According to r²SCAN+rVV10, CsTlBr$_{3}$ (R$\bar{3}$) has a m$_{e}$* in the ab plane of 0.26 mₑ and a m$_{e}$* along c of 0.42 mₑ.
According to r²SCAN+rVV10, Cs6HBr2Cl3 (C2/m) has an electron m* (∥ b) of 0.56 mₑ, a m$_{e}$* (16° from [100]) of 0.94 mₑ and an electron effective mass at 16° from the normal to the ab plane of 1.2 mₑ.
At the r²SCAN+rVV10 level, SrAs$_{2}$O$_{4}$ (C2) shows a m$_{e}$* along c of 0.74 mₑ and an electron m* (∥ b) of 2.3 mₑ.
According to r2SCAN, NaLi$_{2}$LaP$_{2}$ (P$\bar{3}$m1) has a m$_{e}$* in the ab plane of 0.45 mₑ and a m$_{e}$* along c of 0.91 mₑ.
At the r²SCAN+rVV10 level, LaPS4 (P21/m) shows a m$_{e}$* at 20° from the (100) plane normal of 0.49 mₑ, an electron m* (∥ b) of 0.83 mₑ and a m$_{e}$* at 19° from [10$\bar{1}$] of 0.93 mₑ.
At the r²SCAN+rVV10 level, CsBePuS3 (P21/m) shows an electron m* (∥ b) of 7.1 mₑ.
According to r2SCAN, CaAg2(CO3)2 (R-3) has a m$_{e}$* in the ab plane of 0.46 mₑ and a m$_{e}$* along c of 1.4 mₑ.
At the r²SCAN+U level, CaGa2MoO6 (C2/c) shows a m$_{e}$* along c of 2.1 mₑ.
At the r2SCAN level, TlSc(CO$_{3}$)$_{2}$ (C2/c) shows an electron m* (∥ b) of 0.98 mₑ, a m$_{e}$* at 4° from the (100) plane normal of 1.1 mₑ and an electron effective mass along a direction 4° from [001] of 9.2 mₑ.
According to r2SCAN, Ca$_{3}$WO$_{6}$ (C2/m) has an electron m* (∥ b) of 0.74 mₑ, an electron effective mass along a direction 5° from [001] of 1.4 mₑ and a m$_{e}$* at 5° from the (100) plane normal of 8.3 mₑ.
According to r²SCAN+rVV10, GdDyS$_{2}$Br$_{2}$ (Pmm2) has an electron m* (∥ b) of 3.9 mₑ, an electron effective mass along a of 6.7 mₑ and a m$_{e}$* along c of 24 mₑ.
At the r2SCAN level, Ba3SrCl4F4 (P4mm) shows a m$_{e}$* in the ab plane of 0.47 mₑ and a m$_{e}$* along c of 1.8 mₑ.
At the r²SCAN+rVV10 level, LiCdInSe$_{3}$ (Cm) shows an electron m* (∥ b) of 0.16 mₑ, an electron effective mass along a direction 19° from [001] of 0.18 mₑ and a m$_{e}$* at 19° from the (100) plane normal of 0.21 mₑ.
According to r2SCAN, ErScO$_{2}$Te (P2$_{1}$/m) has a m$_{e}$* at 11° from [10$\bar{1}$] of 0.49 mₑ, an electron m* (∥ b) of 1.1 mₑ and a m$_{e}$* at 18° from [101] of 1.2 mₑ.
According to r²SCAN+rVV10, RbTl2Br3 (Immm) has an electron m* (∥ b) of 0.45 mₑ, an electron effective mass along a of 0.46 mₑ and a m$_{e}$* along c of 11 mₑ.
According to r²SCAN+rVV10, HgCd$_{3}$Se$_{4}$ (Pmn2$_{1}$) has a m$_{e}$* along c of 0.073 mₑ, an electron effective mass along a of 0.076 mₑ and an electron m* (∥ b) of 0.077 mₑ.
According to r2SCAN, Cs$_{2}$GaF$_{5}$ (P4/mmm) has a m$_{e}$* in the ab plane of 0.54 mₑ and a m$_{e}$* along c of 0.65 mₑ.
According to r2SCAN, Ga$_{4}$SnO$_{8}$ (C2/m) has an electron m* (∥ b) of 0.27 mₑ, an electron effective mass along a direction 8° from [001] of 0.28 mₑ and a m$_{e}$* at 8° from the (100) plane normal of 0.31 mₑ.
At the r2SCAN level, NaPdGaO$_{4}$ (Imma) shows a m$_{e}$* along c of 0.66 mₑ, an electron effective mass along a of 0.87 mₑ and an electron m* (∥ b) of 0.92 mₑ.
At the r²SCAN+rVV10 level, C9H7BrO2 (P1) shows a m$_{e}$* (7° from [100]) of 2.1 mₑ and an electron effective mass at 6° from the b axis of 3.3 mₑ.
At the r²SCAN+rVV10 level, C$_{4}$H$_{14}$Na$_{2}$O$_{9}$S$_{4}$ (Pc) shows an electron effective mass along a direction 2° from [001] of 9.7 mₑ and an electron m* (∥ b) of 32 mₑ.
According to r²SCAN+U, Mn$_{2}$O$_{3}$ (R$\bar{3}$) has a m$_{e}$* in the ab plane of 1.8 mₑ and a m$_{e}$* along c of 1.5 mₑ.
According to r²SCAN+rVV10, Tl2Zr2SnSe6 (C2/m) has a m$_{e}$* (10° from [100]) of 1.4 mₑ, an electron effective mass at 10° from the normal to the ab plane of 2.5 mₑ and an electron m* (∥ b) of 2.6 mₑ.
At the r²SCAN+rVV10 level, SrLaAuTe$_{3}$ (Pnma) shows an electron m* (∥ b) of 0.42 mₑ, a m$_{e}$* along c of 1.2 mₑ and an electron effective mass along a of 1.4 mₑ.
At the r2SCAN level, LaYO$_{2}$(O$_{2}$) (Cm) shows an electron effective mass along a direction 39° from [001] of 0.84 mₑ, an electron m* (∥ b) of 1.4 mₑ and a m$_{e}$* at 39° from the (100) plane normal of 21 mₑ.
According to r²SCAN+rVV10, BaO (P63/m) has a m$_{e}$* in the ab plane of 0.53 mₑ and a m$_{e}$* along c of 0.79 mₑ. In experiments on BaO (phase not stated), the electron mass is 0.86 m_e (500 to 700 K, polaron, Hall mobility).
At the r2SCAN level, CaCu$_{2}$O$_{4}$ (I4$_{1}$/amd) shows a m$_{e}$* in the ab plane of 0.84 mₑ.
At the r²SCAN+rVV10 level, Ca2SiSe4 (P21/m) shows an electron effective mass along a direction 3° from [001] of 0.34 mₑ, a m$_{e}$* at 3° from the (100) plane normal of 0.93 mₑ and an electron m* (∥ b) of 1.0 mₑ.
According to r²SCAN+U, BiNiB$_{3}$O$_{7}$ (Aem2) has a m$_{e}$* along c of 0.56 mₑ, an electron effective mass along a of 0.69 mₑ and an electron m* (∥ b) of 1.1 mₑ.
According to r2SCAN, K$_{2}$PuF$_{6}$ (Immm) has an electron effective mass along a of 5.2 mₑ.
At the r2SCAN level, SrCaAs$_{2}$O$_{7}$ (P$\bar{1}$) shows an electron effective mass at 4° from the normal to the ab plane of 0.47 mₑ, a m$_{e}$* (18° from [100]) of 0.49 mₑ and a m$_{e}$* at 16° from [110] of 0.55 mₑ.
At the r²SCAN+rVV10 level, Na2AsBr5 (C2) shows an electron m* (∥ b) of 0.19 mₑ and a m$_{e}$* along c of 15 mₑ.